DFT results

Compound  Symmetry  System  Method  Remark  Result
BaMgPd$_2$Zn  #119  -  DFT (PBEsol)  -  bulk modulus B 64 GPa
HgGeS  #156  +1.2% biaxial strain in the (0001) plane  DFT (LDA)  doubtful: it relaxed to a cell whose proportions differ from the given one's by over 8%  density of states N(E) averaged over approximately E$_F$ ± 0.2 eV 0.162 states/eV per atom; average Fermi velocity 6.816 10⁵ m/s; E$_{strain}$ 0.683 meV per atom; average in-plane stress (σ$_{xx}$ + σ$_{yy}$)/2 (tensile > 0) 0.374 GPa
SrTiF$_5$  #15  -  SevenNet-0+D3(BJ) (machine-learned potential)  -  bulk modulus B 58 GPa
Ti$_4$GaGe  #123  on the lattice of V4GaGe  hybrid DFT (HSE06)  -  density of states N(E) averaged over approximately E$_F$ ± 0.2 eV 0.359 states/eV per atom